Simulation summary

Calculations on VPd4Si5 (space group P3m1) with HSE06 yield a computed electronic band gap of 0.00 eV. With MN15-L, we obtain for ordered Hf0.5Ti0.5SSe (space group P-3m1) (ε_biax = +1% in the (0001) plane, all other strains zero) (remark: doubtful: the gap is so narrow that the bands may be crossed or inverted) a computed electronic band gap of 0.10 eV. Calculations on VSn2PtSe8 (space group P3m1) (+0.8% uniaxial strain along [0001]) with HSE06 yield a computed electronic band gap of 0.00 eV. With HSE06, we obtain for Ba2Cu2Cd2Te5 (space group P1) (pressurized to 1.5 GPa) a computed electronic band gap of 1.55 eV. Calculations on Mo6Ru7 (space group R-3m) (same cell size and shape as Mo6Co7) with HSE06 yield a computed electronic band gap of 0.00 eV. With HSE06, we obtain for In2GaB2N5 (space group Cm) a computed electronic band gap of 2.19 eV. Calculations on SrPd4O8 (space group R-3m) with SCAN+rVV10 (remark: doubtful: a missing or small moment may come from starting with too little spin, or none) yield a computed electronic band gap of 0.00 eV. With r2SCAN, we obtain for C20H12N4S4 (space group C2/c) (at 1 GPa) a computed electronic band gap of 1.32 eV. With rSCAN, we obtain for TiWCSi (space group R3m) ((0001) in-plane biaxial strain of +2.4%) a computed electronic band gap of 0.00 eV. Calculations on NaAg3HfTe4 (space group P-43m) (uniaxial [001] strain of +1.6%) with HSE06 yield a computed electronic band gap of 2.37 eV. With HSEsol+SOC, we obtain for Mo4WAl (space group C2/m) ((001) in-plane biaxial strain of +2%) a computed electronic band gap of 0.00 eV. With HSE06, we obtain for BeHg5S4Te2 (space group P3m1) (same cell size and shape as BeCd5S4Te2) a computed electronic band gap of 0.00 eV. With BLYP, we obtain for SrTl2MoWO8 (space group R3m) a computed electronic band gap of 3.86 eV. Calculations on Ag2SnSe2Te (space group Cmc21) (pressurized to 0.5 GPa) with r²SCANh yield a computed electronic band gap of 0.69 eV. With PBEsol, we obtain for RhCo5Ni4 (space group P3m1) (-2.25% biaxial strain in the (0001) plane, other dimensions held) a computed electronic band gap of 0.00 eV. With r2SCAN, we obtain for ScGaAl2O6 (space group P-3m1) (same cell size and shape as ScInAl2O6) a computed electronic band gap of 3.48 eV.